Simulation summary

DFT-r2SCAN predicts that Ni3RhAl4 in P4/mmm has an interband ε2 (3 eV) of 11 and an interband ε2 (5 eV) of 8.1.

r2SCAN+U+rVV10 predicts that Rb<sub>3</sub>CdMn<sub>2</sub>Cl<sub>9</sub> in P-3m1 has a volume of 26.2 Å³/atom.

DFT-r2SCAN predicts that La<sub>2</sub>AgAu<sub>3</sub> in Fmmm has a volume of 24.4 Å³/atom.

r2SCAN+U predicts that K<sub>2</sub>MnW<sub>3</sub>O<sub>12</sub> in R-3m has a hole mass (in the ab plane) of 2.6 m_e and a hole mass (along c) of 5.1 m_e.

r2SCAN+rVV10 predicts that P<sub>3</sub>N<sub>3</sub>Br<sub>3</sub>F<sub>3</sub> in Cmc2<sub>1</sub> has an elastic constant (C11) of 22.2 GPa, an elastic constant (C12) of 12.1 GPa, an elastic constant (C13) of 5.4 GPa, an elastic constant (C22) of 17.1 GPa, an elastic constant (C23) of 3.4 GPa and an elastic constant (C33) of 21.6 GPa.

DFT-r2SCAN gives La3RhAg in Cmcm a reflectance (450 nm) of 47 %, a reflectance (550 nm) of 52 %, a reflectance (633 nm) of 59 % and a reflectance (650 nm) of 59 %.

DFT-r2SCAN predicts that orthorhombic copper(II) sulfide has a states at the Fermi level of 0.28 per eV per atom.

DFT-r2SCAN gives Ba<sub>2</sub>PtAu<sub>3</sub>Sn<sub>4</sub> in P-4m2 a width of hyperbolic range of 0.00 eV and a mean interband ε2 from 800 to 2500 nm of 28.